Simulation summary

HSE06-D3(BJ) on r2SCAN+rVV10 geometries predicts that single-layer InSe on top of polar single-layer α-In₂Se₃ (commensurate 1×1/1×1 heterobilayer, strain applied to the polar layer, whose dipole points at InSe on its 4-fold coordinated face) (remark: not checked against measurements) has an electrostatic potential jump across the slab, top minus bottom vacuum of 1.404 V. rev-vdW-DF2 predicts that solid Cu(C4H2Cl6N3)2 (C4H2Cl6N3 has SMILES N=C(N=C([NH-])C(Cl)(Cl)Cl)C(Cl)(Cl)Cl) (molecular crystal, space group P1̄, Z = 1 in the primitive cell) (remark: this method missed its lab check on differences between like compounds; probably too high, as the crystal has no thermal expansion or disorder; a very soft mode may overstate the entropy and pressure) has a ΔS_sub(298 K, 1 bar) of 275 J/(mol K).